DFT results

formula & space group & functional & result \\
\hline
orthorhombic Sr₃Pt₄Zn₄ & Immm, No. 71 & DFT-r2SCAN & electrons per atom (filled shells, Pt 5d) 9.5; band centre from the Fermi level (filled shells, Pt 5d) -2.98 eV; electrons per atom (filled shells, Zn 3d) 10; band centre from the Fermi level (filled shells, Zn 3d) -7.34 eV \\
orthorhombic Hf₃S & Cmcm, No. 63 & DFT-r2SCAN & colour CIELAB (L*) 79; colour CIELAB (a*) -2; colour CIELAB (b*) 4; colour CIELAB (C*) 5 \\
NiGa(BO3)2 & P-1 & r²SCAN+U & electrons per atom (filled shells, Ni 3d) 8.0; band centre from the valence band top (filled shells, Ni 3d) -3.33 eV; electrons per atom (filled shells, Ga 4s) 0.5; band centre from the valence band top (filled shells, Ga 4s) -6.86 eV; electrons per atom (filled shells, Ga 4p) 0.8; band centre from the valence band top (filled shells, Ga 4p) -4.83 eV \\
monoclinic TlAg₂CaF₈ & P2/m, No. 10 & DFT-r2SCAN & electrons per atom (filled shells, F 2p) 5.7; band centre from the Fermi level (filled shells, F 2p) -3.76 eV \\